Calculated properties

We ran HSE06 on Lu5Ir3 (P63/mcm) (r2SCAN structure) and found that its Sharvin conductance per unit area through the (0001) plane is 0.246 ×10¹⁵ S/m², its Sharvin conductance per unit area through the (10-10) plane is 0.266 ×10¹⁵ S/m², its Sharvin conductance per unit area through the (11-20) plane is 0.265 ×10¹⁵ S/m² and its Sharvin conductance per unit area through the (10-11) plane is 0.267 ×10¹⁵ S/m².

We ran PBEsol on Ni1 Sn3 Sr1 (I4mm) (r2SCAN structure) and found that its Sharvin conductance per unit area through the (001) plane is 0.324 ×10¹⁵ S/m², its Sharvin conductance per unit area through the (100) plane is 0.412 ×10¹⁵ S/m², its Sharvin conductance per unit area through the (110) plane is 0.407 ×10¹⁵ S/m², its Sharvin conductance per unit area through the (101) plane is 0.409 ×10¹⁵ S/m² and its Sharvin conductance per unit area through the (111) plane is 0.407 ×10¹⁵ S/m².

We ran r2SCAN + SOC on Li4RhH5 (I4/mmm) (r2SCAN structure) and found that its Sharvin conductance per unit area through the (001) plane is 0.420 ×10¹⁵ S/m², its Sharvin conductance per unit area through the (100) plane is 0.387 ×10¹⁵ S/m², its Sharvin conductance per unit area through the (110) plane is 0.364 ×10¹⁵ S/m², its Sharvin conductance per unit area through the (101) plane is 0.435 ×10¹⁵ S/m² and its Sharvin conductance per unit area through the (111) plane is 0.439 ×10¹⁵ S/m².

When rocksalt lutetium monosulfide (Fm-3m) is calculated with TASK (remark: not checked against measurements), the Sharvin conductance per unit area through the (001) plane is 0.743 ×10¹⁵ S/m², the Sharvin conductance per unit area through the (110) plane is 0.810 ×10¹⁵ S/m², the Sharvin conductance per unit area through the (111) plane is 0.836 ×10¹⁵ S/m² and the average Sharvin conductance per unit area over all plane orientations is 0.799 ×10¹⁵ S/m².

When CsCl-type nickel beryllide is calculated with TASK (remark: not checked against measurements; the lattice has imaginary phonons at 295 K in one or more functionals), the Sharvin conductance per unit area through the (001) plane is 1.02 ×10¹⁵ S/m², the Sharvin conductance per unit area through the (110) plane is 1.00 ×10¹⁵ S/m², the Sharvin conductance per unit area through the (111) plane is 1.03 ×10¹⁵ S/m² and the average Sharvin conductance per unit area over all plane orientations is 1.02 ×10¹⁵ S/m².

We ran HSE06 on Hf3Ni4Ge4 (Immm) (r2SCAN structure, axes a < b < c) and found that its Sharvin conductance per unit area through the (111) plane is 0.243 ×10¹⁵ S/m².

We ran HSE06 on Ag1 In1 Li2 (F-43m) (r2SCAN structure) and found that its Sharvin conductance per unit area through the (001) plane is 0.778 ×10¹⁵ S/m², its Sharvin conductance per unit area through the (110) plane is 0.756 ×10¹⁵ S/m² and its Sharvin conductance per unit area through the (111) plane is 0.780 ×10¹⁵ S/m².

We ran HSE06 on Hf2PdH2 (I4/mmm) (r2SCAN structure) and found that its Sharvin conductance per unit area through the (001) plane is 0.806 ×10¹⁵ S/m², its Sharvin conductance per unit area through the (100) plane is 0.811 ×10¹⁵ S/m², its Sharvin conductance per unit area through the (110) plane is 0.803 ×10¹⁵ S/m², its Sharvin conductance per unit area through the (101) plane is 0.828 ×10¹⁵ S/m² and its Sharvin conductance per unit area through the (111) plane is 0.817 ×10¹⁵ S/m².

When BaPb (Cmcm) (r2SCAN structure, axes c < a < b) is calculated with LAK, the Sharvin conductance per unit area through the (111) plane is 0.142 ×10¹⁵ S/m².

When Pb1 Rh1 (P6/mmm) is calculated with r²SCAN (remark: not checked against measurements; the lattice has imaginary phonons at 295 K in one or more functionals), the Sharvin conductance per unit area through the (0001) plane is 0.837 ×10¹⁵ S/m², the Sharvin conductance per unit area through the (10-10) plane is 0.238 ×10¹⁵ S/m², the Sharvin conductance per unit area through the (11-20) plane is 0.243 ×10¹⁵ S/m², the Sharvin conductance per unit area through the (10-11) plane is 0.636 ×10¹⁵ S/m² and the average Sharvin conductance per unit area over all plane orientations is 0.482 ×10¹⁵ S/m².

We ran LAK on MoZn7 (Fm-3m) (r2SCAN structure) and found that its Sharvin conductance per unit area through the (001) plane is 0.504 ×10¹⁵ S/m², its Sharvin conductance per unit area through the (110) plane is 0.475 ×10¹⁵ S/m² and its Sharvin conductance per unit area through the (111) plane is 0.467 ×10¹⁵ S/m².

We ran HSE06 on Nb4AlC3 (P63/mmc) (r2SCAN structure) and found that its Sharvin conductance per unit area through the (0001) plane is 0.228 ×10¹⁵ S/m², its Sharvin conductance per unit area through the (10-10) plane is 0.363 ×10¹⁵ S/m², its Sharvin conductance per unit area through the (11-20) plane is 0.369 ×10¹⁵ S/m² and its Sharvin conductance per unit area through the (10-11) plane is 0.363 ×10¹⁵ S/m².